First-principles data

scandium oxyiodide (space group P4/nmm, No. 129)
functional: HSE06+D3
calculated band-gap energy: 3.07 eV

Sr2CuO2Cl (space group R-3m, No. 166)
functional: hybrid DFT (HSE06)
calculated band-gap energy: 4.19 eV

CsGeIBr2 (space group P31, No. 144)
functional: r2SCAN+rVV10
calculated band-gap energy: 1.24 eV

MoGa3 (space group I4/mmm)
functional: DFT (r2SCAN)
calculated band-gap energy: 0.00 eV

Ba3WO5I2 (space group Imm2, No. 44)
functional: DFT (r2SCAN)
calculated band-gap energy: 3.53 eV

bismuth metasilicate (space group Aem2, No. 39)
functional: hybrid DFT (HSE06)
calculated band-gap energy: 3.70 eV

Ba2PdSiC6 (space group P-6m2, No. 187)
functional: DFT (r2SCAN)
calculated band-gap energy: 0.00 eV

Ca6La6O3(BO3)8 (space group P-62m, No. 189)
functional: hybrid DFT (HSE06)
calculated band-gap energy: 6.13 eV